When the etch step (*O)SiF3 + HCl(g) → *OH + SiClF3(g) (HCl breaking the last Si-O back bond; once the site has reacted with 2 HF) on (101)-oriented SiO₂ in the alpha-cristobalite phase with 4.9 surface F atoms per nm² (A_cell = 1.63 nm²) is calculated with HSE06-D3(BJ)//r2SCAN+rVV10 (remark: r2SCAN+rVV10 missed its lab check on barriers), the forward barrier from the adsorbed state is 1.35 eV, the transition state energy E_TS referenced to the free reactants is 1.08 eV, the ΔE‡_rev (adsorbed products → TS) is 1.04 eV and the overall reaction barrier, taken as the greatest climb from any state to a later one on the energy profile including desorption is 1.35 eV.

When Hf in place of one Si atom 1.9 Å below the Si-terminated PtSi(011) surface (axes b < a < c) is calculated with r2SCAN+rVV10 on rescaled rev-vdW-DF2 geometries (remark: the same calculation in rev-vdW-DF2 missed its lab check on pure metals), the substitution energy E_sub (Hf on the Si site, elemental solid reference states) is 0.19 eV and the segregation energy E_seg with respect to the same type of site at a depth of 5.1 Å (negative if this site is favoured) is 0.06 eV.

We ran B3LYP-D4/C-PCM with no outer waters on the aqueous species TeCl₆²⁻ (octahedral structure, 2S + 1 = 1) and found that its r(Te–Cl) is 2.599 Å.

When the aqueous SiH₂F-GeH₃ + HF reaction (Si–Ge cleavage, SiGe cluster model) (3 additional explicit water molecules, 1 M etchant, associative mechanism) is calculated with r2SCAN-D4/SMD//B3LYP-D4 (remark: this method missed its lab check), the ΔG(separated reactants → product complex) at 25 °C is -70.7 kJ mol⁻¹.

We ran r2SCAN+rVV10 on rutile TiO₂ with 1 Ti replaced by Sr and 2 interstitial hydrogen in a supercell of 8 formula units (most stable configuration found, cell and ions fully relaxed, Cm symmetry) (remark: not checked against measurements; the rutile cell is partly reconstructed) and found that its O-projected weight of the valence band edge is 0.98 and its Ti contribution to the conduction band minimum is 0.96.

We ran HISS on V_O in amorphous In-Zn-O (In:Zn = 1:2 at. ratio) (E_F = E_CBM, μ = ½E(O₂)) (remark: a learned potential made the glass; not checked against measurements) and found that its sample-to-sample σ of the lowest-site formation energy plus long-range migration barrier, q = +2 is 0.41 eV.

When an isolated S⁰–Rh⁰ atom pair (lowest state found, impact parameter b = 0, vs. E_cm) is calculated with scalar-relativistic LDA (remark: not checked against measurements), the apsis of the collision at 1000 eV is 0.546 Å and the apsis of the collision at 3000 eV is 0.374 Å.

When Na on Ca's site in CaF2 (space group Fm-3m) (in its lowest form at each charge) is calculated with HSE (remark: the supercell may bias an open shell's anisotropy; not checked against measurements), the P_min (q = 0), lowest principal value of the elastic dipole tensor P_ij (P > 0 for expansion) is -0.7 eV, the middle principal value of the elastic dipole tensor P_ij at q = 0 (positive = expands the crystal) is 3.4 eV and the elastic dipole tensor, max. principal value (q = 0, > 0 for expansion) is 3.6 eV.

When a C atom (in C9H17N2Zr; bonded to 3 H and N; one of 4 alike) of reacted ZrCp(NMe2)3 (split into C9H17N2Zr (on O and Zn) and C2H6N (on Ga)) on bare amorphous InGaZnO4 (coverage 0.86 per nm²) is calculated with HSE06 ΔSCF on r2SCAN+rVV10 geometries (remark: its lab check passed, but had no case like this; one small patch, and a learned potential made the glass; other products may be lower), the C 1s XPS peak position on a binding-energy scale zeroed at the adsorbate-free surface's vacuum level and calibrated with one measured line is 291.72 eV.

We ran a collision-limit estimate on PBE0-D3(BJ) on the gas-phase reaction Si(SiCl3)(NMe2)3 → Si(NMe2)3 + SiCl3 (remark: not checked against measurements) and found that its common logarithm of an upper bound on the high-pressure-limit rate constant in s⁻¹ at 200 °C is -17.3, its common logarithm of an upper bound on the high-pressure-limit rate constant in s⁻¹ at 300 °C is -10.7 and its common logarithm of an upper bound on the high-pressure-limit rate constant in s⁻¹ at 400 °C is -6.1.

We ran RPBE//rev-vdW-DF2 on BH₃/Ir(211) (remark: the same calculation in rev-vdW-DF2 missed its lab check on binding energies; some starts fell apart, so it may be short-lived) and found that its harmonic ΔG_ads at 200 °C, 10 Pa is -0.73 eV, its harmonic ΔG_ads at 300 °C, 10 Pa is -0.49 eV and its harmonic ΔG_ads at 400 °C, 10 Pa is -0.25 eV.

We ran a collision-limit estimate on PBE0-D3(BJ) on the gas-phase reaction [InCl2(NEtMe)]2 → 2 InCl2(NEtMe) (remark: not checked against measurements) and found that its common logarithm of an upper bound on the high-pressure-limit rate constant in s⁻¹ at 200 °C is -5.7, its common logarithm of an upper bound on the high-pressure-limit rate constant in s⁻¹ at 300 °C is -1.1 and its common logarithm of an upper bound on the high-pressure-limit rate constant in s⁻¹ at 400 °C is 2.1.

We ran transition-state theory on r2SCAN+rVV10 on the reaction Mo(PhEt)2 → Mo(PhEt)* + PhEt* (Mo(PhEt)2 = bis(ethylbenzene)molybdenum) on bare (110) face of molybdenum (A = 1.12 nm², P = 10 Pa) (remark: this method missed its lab check on sticking probabilities; a higher saddle may lie on the way; a structure isn't fully relaxed; crowded by its periodic images; the adsorbed molecule has a nearly broken bond; the saddle may be that of another motion; with estimated vibrations) and found that its log10 of the net turnover frequency in s⁻¹ at 150 °C, neglecting competing reactions is 4.0, its log10 of the net turnover frequency in s⁻¹ at 250 °C, neglecting competing reactions is 4.1, its log10 of the net turnover frequency in s⁻¹ at 350 °C, neglecting competing reactions is 4.1 and its log10 of the net turnover frequency in s⁻¹ at 450 °C, neglecting competing reactions is 4.0.

When the entrance-channel complex of the gas-phase NiCl₂ + SiH₄ → Ni(SiH₃)Cl + HCl silylation (S = 1) is calculated with ωB97M-V//ωB97X-D3(BJ) (remark: not checked against measurements), the H_rel (298 K, separated reactants as zero) is -25.4 kJ mol⁻¹.

When one adsorbed Cu atom at a step along the close-packed direction of Cu(100) with an alternating Cu–Si edge is calculated with transition-state theory on r2SCAN+rVV10 (remark: this method missed its lab check on barriers; the added element's arrangement is assumed), the k_terrace per path for hopping (T = 25 °C) is 69 s⁻¹, the k_terrace per path for hopping (T = 100 °C) is 9800 s⁻¹, the k_terrace per path for hopping (T = 250 °C) is 2.8e+06 s⁻¹ and the k_terrace per path for hopping (T = 400 °C) is 6.5e+07 s⁻¹.

When polar orthorhombic (Pca21) ZrO2 with Ge on 6.25% of the cation sites, with the dopants filling adjacent cation planes in turn, normal to the polar phase's c axis (stress-free, Zr30Ge2O64 cell, uniform polarization reversal through the tetragonal structure) is calculated with DFT-LDA (remark: the same calculation in r2SCAN+rVV10 missed its lab check; real films switch at far lower fields), the forward intrinsic coercive field (maximum-slope estimate from the switching path) is 11.1 MV/cm and the backward intrinsic coercive field (maximum-slope estimate from the switching path) is 11.1 MV/cm.